First-principles data

r²SCAN+rVV10 predicts that H adsorbed on clean RuAl(110), coverage 16.0 nm⁻² (1.00 nm² surface cell) (remark: r2SCAN+rVV10's magnetism here may be an artefact; this method missed its lab check on level shifts) has a work function of 5.01 eV and a work function shift with respect to the unmodified surface of 0.18 eV.
r²SCAN-D4//ωB97X-D3(BJ) predicts that the electron-induced dipolar dissociation of gaseous SnCl2(NH2) into SnCl2⁺ and NH2⁻ (remark: not checked against measurements) has a reaction threshold energy from thermochemistry at 0 K of 10.59 eV.
B3LYP-D4/C-PCM gives Si-N bond scission by aqueous H3PO4 in Si(NHSiH3)3-NH2 (a model cluster for Si3N4) (3 extra explicit H2O, [etchant] = 1 M, associative pathway) (remark: this method missed its lab check; ωB97M-V's Si-N barriers are far below those from measured etch rates) a Gibbs energy change at 25 °C on going from the structure at the foot of the ωB97M-V barrier to the one at its top of 12.8 kJ mol⁻¹.
r²SCAN gives an O atom (neighbours Ga at 1.82 Å (which has 4 O), Zn at 1.90 Å (4 O), Zn at 1.92 Å (3 O); 2.51 Å from the defect) at an O vacancy holding two H (charge +1; as two H on metals; the missing O was bonded to 3 In and 1 Zn; nearest metals Zn at 1.7 Å, In at 2.3 Å, In at 2.3 Å, In at 2.5 Å and Zn at 3.0 Å) in InGaZnO4 in the amorphous phase (remark: a learned potential made the glass; the structure isn't a minimum in HSE06; this form is never the stable one in HSE06) a s-like net spin within the atom's PAW radius of 0.003 electrons and an on-site p spin magnetisation within the PAW radius of 0.051 electrons.
r²SCAN gives an O atom (neighbours In at 2.07 Å (which has 5 O), In at 2.07 Å (5 O), In at 2.12 Å (5 O); 2.74 Å from the defect) at an O vacancy (charge +2; the missing O was bonded to 1 In, 1 Ga and 1 Zn; nearest metals Zn at 2.4 Å, Ga at 2.7 Å, In at 2.8 Å, Zn at 3.2 Å and Zn at 3.3 Å) in amorphous In-Ga-Zn oxide (In:Ga:Zn = 5:1:6) (remark: not checked against measurements; a learned potential made the glass; without the cell's charged background, about 0.2 eV higher per unit of positive charge; with the core hole its sign may differ) an initial-state contribution to the O 1s binding energy shift from the average over O atoms in the defect-free film of 0.00 eV and an O 1s binding energy shift in the initial-state approximation, relative to the same atom without the defect of -0.67 eV.
ωB97M-V//ωB97X-D3(BJ) predicts that the gas-phase dissociative electron attachment e⁻ + InMe3(OMe2) → InMe3⁻ + Me2O (remark: not checked against measurements) has a reaction threshold energy from thermochemistry at 0 K of 0.33 eV.
HSE predicts that the Sn_Ge–B_Ge complex in germanium-I (at the measured lattice, charge -1, C3v symmetry, local vibrational mode: the 2nd highest of 2, mainly a stretch of Sn-B) has a vibrational wavenumber in the harmonic approximation using a cell with 64 sites and a single k point of 525 1/cm.
GGA-PBEsol predicts that the coincidence interface of RuAl(110) with Al-terminated α-Al2O3(0001) (8:5 coincidence cell, rotation angle 0°, Al2O3 strained by 2.3% and 0.3%) (remark: the same calculation in r2SCAN missed its lab check; an idealized interface; a lower structure may exist; the conductor's atoms have changed the termination; the interface was relaxed in a higher electronic state; its electronic or magnetic state is unsure) has a work of adhesion per unit area of 2.11 J/m^2.
PBE0-D3(BJ)//ωB97X-D3(BJ) gives the gas-phase ion-pair formation e⁻ + HfCl3(acac) → HfCl3⁺ + acac⁻ + e⁻ (acac: acetylacetonato) (remark: not checked against measurements) a reaction threshold energy from thermochemistry at 0 K of 10.53 eV.
CCSD(T)//ωB97X-D3(BJ) predicts that the gas-phase reaction HF + cyclo[NHSiH2NHSiH2] → NH2SiH2NHSiH2F (second reactant: a molecular model of a silazane ring of two Si; surface modeled: silicon nitride) (remark: not checked against measurements; a structure keeps a stray imaginary mode) has a reaction enthalpy ΔHr (298 K) of -177.8 kJ mol⁻¹.
rev-vdW-DF2 predicts that Mo(cyclo[CCHCHCHCHCH])/Mo(111) has a shortest molybdenum-molybdenum bond from adsorbate to surface of 2.51 Å, a smallest bond length between C of the adsorbate and Mo of the surface of 2.16 Å, a length of the longest C-C bond within the adsorbed species of 1.46 Å and a max. Mo-C bond length (adsorbate) of 2.50 Å.
transition-state theory on rev-vdW-DF2 with r²SCAN+rVV10's prefactor gives a single Ti adatom on TiN(111), with a full layer of O in the places of the next N (remark: the same calculation in r2SCAN+rVV10 missed its lab check on barriers; an idealized termination) a jump rate per path along the easiest diffusion direction at 25 °C of 6.8e-11 s⁻¹, a jump rate per path along the easiest diffusion direction at 100 °C of 3.1e-06 s⁻¹, a jump rate per path along the easiest diffusion direction at 250 °C of 0.63 s⁻¹ and a jump rate per path along the easiest diffusion direction at 400 °C of 560 s⁻¹.
B2GP-PLYP-D3(BJ)//ωB97X-D3(BJ) gives the gas-phase dissociative ionization e⁻ + Si(iPr)Cl3 → SiCl3 + iPr⁺ + 2 e⁻ (remark: not checked against measurements) a reaction threshold energy from thermochemistry at 0 K of 11.02 eV.
GGA-PBEsol gives the Σ9 (110) twist grain boundary in bcc W (remark: not checked against measurements) a work of separation of 5.64 J/m^2.
RPBE on r²SCAN+rVV10 geometries predicts that a shorted capacitor of polar (Pca21) Hf0.5Zr0.5O2 (001) between N-ended MoN(0001) electrodes (8 cation planes thick, ordered alloy, NiAs-type MoN strained to fit the film, abrupt single-domain model, polarization counted from cubic fluorite) (remark: not checked against measurements; the electrode is strained by up to 8.1%; an electrode reconstructed) has an out-of-plane electric field E_film (negative if opposed to the polarization P) of 2.1 MV/cm.
r²SCAN-D4//ωB97X-D3(BJ) gives the gas-phase ion-pair formation e⁻ + CH3CO → CO⁺ + CH3⁻ + e⁻ (parent molecule: acetyl radical) (remark: not checked against measurements) a reaction threshold energy from thermochemistry at 0 K of 14.62 eV.
transition-state theory on optB88-vdW//r²SCAN+rVV10 predicts that the reaction O-H* + Hf(MeCp)2Me(OMe) → O-Hf(MeCp)2(OMe)* + CH4 (Hf(MeCp)2Me(OMe) = methoxo(methyl)bis(methylcyclopentadienyl)hafnium) at a full inhibitor layer of butylphosphonic acid (bound by BuPO3H2 + OH* → PC4H10O3* + H2O; 3.4 per nm²) on a-SiO2 (4.1 OH/nm²) (surface cell area 1.45 nm², p = 10 Pa) (remark: not checked against measurements; from a constrained structure, not a true saddle; one patch of a glass that a learned potential made; the final products' energy is unknown; the slab has a lower form; with estimated vibrations) has a log10(net TOF / s⁻¹) at 150 °C, without competing reactions of -44.1, a log10(net TOF / s⁻¹) at 250 °C, without competing reactions of -36.4 and a log10(net TOF / s⁻¹) at 350 °C, without competing reactions of -31.1.
scalar-relativistic r²SCAN gives an isolated pair of neutral Mg and Hf atoms (lowest electronic state found, classical scattering by the repulsive part of the potential, Hf striking Mg at rest, by laboratory energy) (remark: not checked against measurements) a cross-section for nuclear stopping at an energy of 834 eV of 671 eV Å², a cross-section for nuclear stopping at an energy of 2503 eV of 1170 eV Å², a cross-section for nuclear stopping at an energy of 8344 eV of 1980 eV Å² and a cross-section for nuclear stopping at an energy of 25031 eV of 2990 eV Å².
ωB97M-V//PBE0-D3(BJ) predicts that the gas-phase reaction Al(OH)2 → Al(OH) + OH (remark: not checked against measurements) has an enthalpy of bond dissociation at 298 K of 312.1 kJ mol⁻¹, a reaction Gibbs free energy at 298 K and 1 bar of 271 kJ mol⁻¹, a reaction Gibbs free energy at 500 K and 1 bar of 244 kJ mol⁻¹ and a reaction Gibbs free energy at 700 K and 1 bar of 217 kJ mol⁻¹.
r²SCAN-D4//ωB97X-D3(BJ) gives gaseous AlMe(PH3) (name: methyl(phosphine)aluminium) (remark: not checked against measurements; more diffuse functions might bind the anion more; the ion is at best metastable) an AEA of 0.43 eV and an anion vertical electron detachment energy (VEDE) of 0.55 eV.
r²SCAN gives the polar Pca2₁ phase of HfO2 with 12.5 cat.% Al and compensating vacancies on 3.12% of O sites (coherently strained (001) film, -2% biaxial, disorder represented by one Hf28Al4O62 quasirandom cell, single ferroelectric domain, 1-axis long, 3-axis parallel to the fluorite-referenced polarization) (remark: not checked against measurements; a more distorted form of the stress-free polar phase is lower) a C44 of 88 GPa, a C55 of 57 GPa and a C66 of 115 GPa.
r²SCAN+rVV10 gives a single Cu adatom at an A-type step on Cu(111) with 50% Ni in the edge row, at every other site (remark: the added element's arrangement is assumed) a relative energy of the lower-edge step site (terrace = 0) of -0.766 eV.
rev-vdW-DF2 gives the reaction SiH4* + Cl* → SiH3* + HCl* on Si-terminated C54-TiSi2(111) precovered with 10.3 Cl per nm² (1.36 nm² cell) (remark: this method missed its lab check on clean surfaces' barriers; the surface itself rearranges; the layer rearranges into a lower form than its reference; the layer has a lower arrangement that the search missed; the layer rearranges into a higher form than its reference, and a lower one may exist; may include a further rebuilding of the surface; a lower path may have been missed; only an estimate, as no saddle converged) a transition-state energy relative to the separately adsorbed reactants of 2.32 eV.
scalar-relativistic r²SCAN predicts that a pair of neutral Al and Mn atoms in vacuum (lowest electronic state identified) has an E_HOMO at R = 0.15 Å of -8.06 eV, an E_HOMO at R = 0.2 Å of -6.86 eV, an E_HOMO at R = 0.25 Å of -6.01 eV, an E_HOMO at R = 0.3 Å of -5.01 eV, an E_HOMO at R = 0.35 Å of -5.31 eV and an E_HOMO at R = 0.4 Å of -5.90 eV.